1. MgInAlO4 (P4122): r2SCAN rms displacement along one axis at 298 K (Mg) 0.069 Å, rms displacement along one axis at 298 K (In) 0.063 Å, rms displacement along one axis at 298 K (Al) 0.062 Å, rms displacement along one axis at 298 K (O) 0.070 Å
2. monoclinic CuUO4 (#14): r2SCAN rms displacement along one axis at 298 K (Cu) 0.084 Å, rms displacement along one axis at 298 K (U) 0.063 Å, rms displacement along one axis at 298 K (O) 0.098 Å
3. LaSnSbO6 (P312): r2SCAN rms displacement along one axis at 298 K (La) 0.078 Å, rms displacement along one axis at 298 K (Sn) 0.066 Å, rms displacement along one axis at 298 K (Sb) 0.063 Å, rms displacement along one axis at 298 K (O) 0.086 Å
4. monoclinic MnPSe4 (#12): r2SCAN+rVV10 rms displacement along one axis at 298 K (Mn) 0.089 Å, rms displacement along one axis at 298 K (P) 0.098 Å, rms displacement along one axis at 298 K (Se) 0.095 Å